Crystal; System; Functional; Result
gaseous PMe⁺; doublet, cation of: methylphosphorus; ωB97X-D3(BJ); "net atomic charge of phosphorus in the Hirshfeld scheme 0.70 e; methyl ligand charge (Hirshfeld) 0.30 e; Hirshfeld spin population on the P atom 0.88; Hirshfeld spin population ρs(CH₃) 0.12"
gaseous PI2⁻; singlet, anion of: phosphorus diiodide; ωB97X-D3(BJ); "net atomic charge of phosphorus in the Hirshfeld scheme -0.38 e; per-atom I Hirshfeld charge -0.31 e"
gaseous PI3; name: phosphorus triiodide; ωB97X-D3(BJ); "net atomic charge of phosphorus in the Hirshfeld scheme 0.09 e; per-atom I Hirshfeld charge -0.03 e"
gaseous PMe2; name: dimethylphosphorus; ωB97X-D3(BJ); "net atomic charge of phosphorus in the Hirshfeld scheme 0.07 e; Hirshfeld charge per methyl ligand -0.03 e; Hirshfeld spin population on the P atom 0.82; sum of Hirshfeld atomic spin populations within each CH3 ligand 0.09"